DFT results

crystal & system & functional & d(C_ads–Ru_surf), shortest [Å] & shortest Ru_mol···Ru_surf contact [Å] & z-position of the precursor Ru relative to the top heavy atom of the undisturbed layer [Å] & sum of the Bader net atomic charges over the adsorbed molecule [e] \\
\hline
clean ruthenium (0001) surface & bis(2,4-dimethylpentadienyl)ruthenium adsorbed on a full inhibitor layer of aniline (bound by aniline → C6H6N* + ½ H2; 1.9 per nm²), less one molecule per cell,, surface cell area 1.57 nm² & r2SCAN+rVV10 & 2.17 & 2.63 & 0.1 & -0.94 \\